DFT results

## wurtzite AlN [P63mc], Ga on Al's site next to Zr on Al's site
HSE06 results
total spin moment for q = +1: 0 μ_B
total spin moment for q = 0: 1 μ_B

## HfZrO4 [Pc], Sr on Hf's site next to Y on Zr's site, an ordered alloy
HSE06 results
remark: the host may rearrange around Sr_Hf–Y_Zr(0)
total spin moment for q = 0: 1 μ_B

## 4H-SiC [P63mc], Mg on Si's site next to Sc on Si's site
HSE06 results
remark: another spin is within 0.1 eV
total spin moment for q = +1: 4 μ_B
total spin moment for q = 0: 3 μ_B
total spin moment for q = -1: 2 μ_B

## α-quartz SiO2 [P3221, #154], nearest-neighbor S_O–K_i pair
HSE06 results
remark: the host may rearrange around S_O–K_i(-1)
total spin moment for q = -1: 0 μ_B